DFT results

r²SCAN+D3(BJ)-ATM predicts that the (100) surface of tetragonal NaAg2AsO4 (I-42m) (4.9 Å slab) has a surface energy of 0.74 J/m2.

HSEsol gives the (11-20) surface of trigonal ScTlGeCl6 (P312) (13.4 Å slab) an electron affinity of 3.00 eV.

mBEEF gives the (001) surface of tetragonal ScMnGe (I4/mmm) (13.4 Å slab) a calculated energy gap of 0.00 eV.

PBEsol predicts that the (101) surface of Pt5Zn4Ga (P4/mmm) (8.4 Å film) has a surface energy of 1.79 J/m2.